| compound | symmetry | method | remark | net magnetization [Bohr magnetons per atom] |
|---|---|---|---|---|
| Fe8 In4 Sc1 | I4/mmm | DFT-r2SCAN | - | 1.63 |
| La1 Ru2 Si2 | I4/mmm | DFT-r2SCAN | - | 0.00 |
| Ge2 Ni2 Sr1 | I4/mmm | DFT-r2SCAN | - | 0.00 |
| hibonite (CaAl$_{12}$O$_{19}$) | - | DFT-r2SCAN | - | 0.00 |
| La4 O19 Os6 | I23 | DFT-r2SCAN | - | 0.07 |
| C2 Cr1 Ti1 | R-3m | DFT-r2SCAN | the magnetic order is undecided | 0.45 |
| O8 Sn1 Ti3 | Cmmm | DFT-r2SCAN | - | 0.00 |
| RaSiN2 | Cmce | DFT-r2SCAN | - | 0.00 |
| Co1 Fe3 Ge4 Pr2 | P-4m2 | DFT-r2SCAN | 4f moments left out; the magnetic order is undecided | 0.00 |
| Ge1 N3 P1 | Cc | DFT-r2SCAN | - | 0.00 |
| Ca1 Cr1 O5 P1 | C2/c | r2SCAN+U | - | 0.00 |
| ZnIn2SnO6 | R3 | r2SCAN+rVV10 | - | 0.00 |